Computed values

BGaP₂ (R3m, #160)
functional: DFT-PBEsol
electron effective mass m*: 0.31 mₑ

thorianite (O₂Th), -1% biaxial strain in the (001) plane
functional: DFT-r2SCAN
remark: doubtful
electron effective mass m*: 1.50 mₑ

Al₂GaInO₆ (R3, #146), -3.6% biaxial strain in the (10-10) plane
functional: DFT (LDA)
electron effective mass m*: 0.34 mₑ

MoSe₄W (P-6m2, #187), +0.8% biaxial strain in the (0001) plane
functional: GFN1-xTB (tight binding)
electron effective mass m*: 1.00 mₑ